AgGa$_2$Al$_5$ [C2/m, No. 12], Cu substitutional on Ag ($\mathrm{Cu_{Ag}}$), substituted fraction x = 1/4 | HSE06 hybrid DFT | DOS within ~0.4 eV of E$_F$: 0.299 states/eV per atom
La3Au2 [Fmmm] | BEEF-vdW | DOS within ~0.4 eV of E$_F$: 1.237 states/eV per atom
Mg$_2$Pt$_3$Ga$_2$ [R$\bar{3}$m, No. 166] | vdW-DF | DOS within ~0.4 eV of E$_F$: 0.233 states/eV per atom
Co$_2$NiCuAl$_4$ [P4/mmm, No. 123], neutral Co-site vacancy ($\mathrm{V_{Co}}$), supercell size: 32 atoms | DFT (PBEsol) | DOS within ~0.4 eV of E$_F$: 0.498 states/eV per atom | spin polarisation near the Fermi level: -2.68 % | net spin magnetic moment per cell: 1.331 μ_B | max. atomic spin moment m$_s$: 0.330 μ_B
CaMg5Y4 [P4/mmm], neutral Y vacancy (8-fold site), 40-atom cell | r2SCAN meta-GGA | DOS within ~0.4 eV of E$_F$: 0.939 states/eV per atom
VAgGa [P4/nmm, No. 129], Mo substitutional on vanadium ($\mathrm{Mo_{V}}$), substituted fraction x = 1/8 | HSE06 hybrid DFT | DOS within ~0.4 eV of E$_F$: 0.331 states/eV per atom
Nb$_2$IrPdSi$_2$ [Pmc2$_1$, No. 26] | OFR2 | DOS within ~0.4 eV of E$_F$: 0.496 states/eV per atom
epsilon-Fe, substitutional Cr ($\mathrm{Cr_{Fe}}$), substituted fraction x = 1/36 | DFT (PBEsol) (remark: doubtful) | DOS within ~0.4 eV of E$_F$: 1.234 states/eV per atom | spin polarisation near the Fermi level: 0.20 % | max. atomic spin moment m$_s$: 0.628 μ_B
Hf$_3$Rh$_2$NiGa$_3$ [P31m, No. 157], neutral Ga-on-Hf antisite ($\mathrm{Ga_{Hf}}$), supercell size: 27 atoms | r2SCAN+SOC | DOS within ~0.4 eV of E$_F$: 0.462 states/eV per atom
La2Zn6Ge3 [P-62m], Al substituting for Zn (7-fold site), 1 in 18 | DFT (PBEsol) | DOS within ~0.4 eV of E$_F$: 0.221 states/eV per atom
Y$_3$Sc$_2$GaSe$_6$ [Cm, No. 8] | HSE06 hybrid DFT | DOS within ~0.4 eV of E$_F$: 0.392 states/eV per atom | max. Γ phonon freq. (computed cell): 229.7 cm-1 | energy of mixing ΔE$_{mix}$ (reference states: YScSe$_2$ and YGaSe$_2$, both in space group R3m): 26.81 meV per atom
Y$_2$PdGa$_7$ [C222, No. 21], La substitutional on Y ($\mathrm{La_{Y}}$), substituted fraction x = 1/6 | HSE06 hybrid DFT | DOS within ~0.4 eV of E$_F$: 0.256 states/eV per atom
La$_2$Au$_3$AgAl$_4$ [P$\bar{4}$m2, No. 115], neutral Al-site vacancy ($\mathrm{V_{Al}}$) (site 1 of 3), supercell size: 30 atoms | r2SCAN+SOC | DOS within ~0.4 eV of E$_F$: 0.544 states/eV per atom
Ti4Al7Ge [P-1], close pair | HSE06 hybrid DFT | DOS within ~0.4 eV of E$_F$: 0.380 states/eV per atom
BaAu$_2$GeSn [P4/nmm, No. 129], neutral Ge-site vacancy ($\mathrm{V_{Ge}}$), supercell size: 30 atoms | HISS | DOS within ~0.4 eV of E$_F$: 0.329 states/eV per atom
La8Ge5Sb [I-4], neutral La vacancy (9-fold site), 28-atom cell | r2SCAN+SOC (remark: doubtful) | DOS within ~0.4 eV of E$_F$: 0.492 states/eV per atom